DFT results

Task: estimate the ωB97X-D3(BJ) result for the gas-phase protolysis CoCp(CO)2 + N2H4 → Co(NH2NH)(CO)2 + CpH.
Answer: r_Co–N (new bond in product 1) 1.85 Å, Mayer bond order of the first product's new cobalt–nitrogen bond 1.31, q_Co (Hirshfeld, product 1) -0.01 e, distance between the newly bonded H and C atoms in the second product 1.11 Å and Mayer's bond order for the new hydrogen-carbon bond in the second-listed product 0.92

Task: estimate the ωB97X-D3(BJ) result for gaseous Co(NH2)(chd)⁻ (quartet, anion of: amido(1,3-cyclohexadiene)cobalt) (remark: a ground state's spin is unsure).
Answer: d(Co–N) 1.928 Å, minimum center–ligand bond length r(Co–C) 2.110 Å, largest Co–C separation between centre and ligand 2.200 Å and N-Co-chd angle 154 degrees

Task: estimate the ωB97X-D3(BJ) result for gaseous Co(NMe2)⁺ (quartet, cation of: (dimethylamido)cobalt).
Answer: d(Co–N) 1.821 Å